First-principles data

| Crystal | Symmetry | Theory | Remark | Result |
|---|---|---|---|---|
| NaMg₂AlSe₄ | I4̄2m | DFT (r2SCAN) | doubtful | hole conductivity effective mass (directional harmonic mean) 1.645 mₑ |
| AgInZrSe3 | P21/m | DFT (r2SCAN) | - | hole conductivity effective mass (directional harmonic mean) 0.403 mₑ; frequency of the highest optical mode at Γ in the computed cell 227.2 cm⁻¹ |
| Ra₂ZrTiO₆ | Fm3̄m | PBEsol+U | doubtful | hole conductivity effective mass (directional harmonic mean) 1.297 mₑ |
| Mg₅ZnTe₃Se₃ | R3 | OFR2 | - | hole conductivity effective mass (directional harmonic mean) 0.454 mₑ |
| Zn₂SbBr | I4̄2d | DFT (PBEsol) | doubtful | hole conductivity effective mass (directional harmonic mean) 0.677 mₑ |
| CaZnO2 | P-4m2 | DFT (LDA) | - | hole conductivity effective mass (directional harmonic mean) 3.320 mₑ |
| KMgTlF₄ | I4mm | DFT (PBEsol) | - | hole conductivity effective mass (directional harmonic mean) 1.079 mₑ; Voigt–Reuss–Hill shear modulus 19.05 GPa; aggregate Young's modulus Y (VRH) 50.52 GPa; elastic constant C11 92.34 GPa; elastic constant C12 31.82 GPa |
| Sr3CaO4 | Cmmm | hybrid DFT (HSE06) | - | hole conductivity effective mass (directional harmonic mean) 0.863 mₑ |
| HfTi2Pt4P4 | I-42m | BEEF-vdW | - | hole conductivity effective mass (directional harmonic mean) 0.506 mₑ |
| InAl₄As₃P₂ | Imm2 | TASK | - | hole conductivity effective mass (directional harmonic mean) 0.359 mₑ |
| RbNaO | F4̄3m | DFT (PBEsol) | doubtful | hole conductivity effective mass (directional harmonic mean) 3.262 mₑ |
| CdInPSe | R3m | DFT (r2SCAN) | - | hole conductivity effective mass (directional harmonic mean) 0.179 mₑ |
| Ba₂AlTaO₆ | Fm3̄m | AK13 | doubtful | hole conductivity effective mass (directional harmonic mean) 1.410 mₑ |
| Al₃GaSb₃P | R3m | hybrid DFT (HSE06) | - | hole conductivity effective mass (directional harmonic mean) 0.195 mₑ; mixing enthalpy with respect to P4̄3m Ga₄Sb₃P and P4̄3m Al₄Sb₃P 2.034 meV/atom |
| GeSiS4 | I-4 | TASK | - | hole conductivity effective mass (directional harmonic mean) 1.290 mₑ |
| Cs₂NaLiSe₂ | P4̄m2 | DFT (LDA) | - | hole conductivity effective mass (directional harmonic mean) 0.926 mₑ |
| MgHgO2 | Pmmn | mBJ | doubtful | hole conductivity effective mass (directional harmonic mean) 2.140 mₑ |
| LaAu₂InO₄ | P3̄m1 | DFT (PBEsol) | doubtful: the gap is so narrow that the bands may be inverted | hole conductivity effective mass (directional harmonic mean) 0.686 mₑ |
| RbIrS2 | R-3m | TASK | - | hole conductivity effective mass (directional harmonic mean) 0.854 mₑ |
| Cd₃SnSeTe₃ | R3m | DFT (r2SCAN) | - | hole conductivity effective mass (directional harmonic mean) 0.492 mₑ |
| K4H4Te3S | P1 | rev-vdW-DF2 | - | hole conductivity effective mass (directional harmonic mean) 1.240 mₑ |
| K2CaZrS4 | P2/m | DFT (LDA) | - | hole conductivity effective mass (directional harmonic mean) 0.508 mₑ; Voigt–Reuss–Hill shear modulus 33.36 GPa; aggregate Young's modulus Y (VRH) 82.23 GPa; Poisson's ratio (Hill) 0.232; vL (polycrystal) 5.622 km/s |
| AlNbO₄ | I4₁md | TM | - | hole conductivity effective mass (directional harmonic mean) 1.685 mₑ |
| CaMgPd₂O₆ | Amm2 | DFT (PBEsol) | doubtful | hole conductivity effective mass (directional harmonic mean) 2.321 mₑ |